Within r²SCAN+rVV10, MgAsSe2I (space group C2/m) is found to have a density ρ of 4.87 g/cm³, an energy relative to competing phases of 23 meV/atom and an energy of cohesion of 3.05 eV/atom.